Computed values

PBEsol predicts that triclinic Pb3ZrSr4O12 (space group P-1) has a static dielectric constant of 25.4.

r²SCAN gives rhombohedral Al4InPAs4 (space group R3m) (+0.75% uniaxial strain along [0001]) a static dielectric constant of 10.9.

PBEsol predicts that tetragonal MgLuNO (space group P4/mmm) (remark: doubtful) has a static dielectric constant of 43.3.

PBEsol gives KBaBi (space group F-43m) (remark: doubtful) a static dielectric constant of 10.3.